DFT results

- gallium nitride, (Al_Ga + Beᵢ) complex, defect charge of +2: DFT-r2SCAN (remark: such values missed their lab check, which had only other elements) Ga 2p ΔBE (initial state, defective minus perfect crystal, 2-atom average at 2.7 Å from the defect center) 1.35 eV, Ga 2p ΔBE (initial state, defective minus perfect crystal, 2-atom average at 2.8 Å from the defect center) 1.02 eV, Ga 2p ΔBE (initial state, defective minus perfect crystal, 2-atom average at 3.3 Å from the defect center) 1.08 eV, Ga 2p XPS binding energy shift from the pristine host (initial-state approximation, one atom 3.7 Å away from the defect center) 0.98 eV, Ga 2p XPS binding energy shift from the pristine host (initial-state approximation, one atom 4.1 Å away from the defect center) 0.58 eV
- gallium antimonide, Hᵢ center, defect charge of +1: DFT-r2SCAN (remark: such values missed their lab check, which had only other elements; one k-point can split like atoms by about 0.3 eV) Ga 2p XPS binding energy shift from the pristine host (initial-state approximation, one atom 4.6 Å away from the defect center) 0.22 eV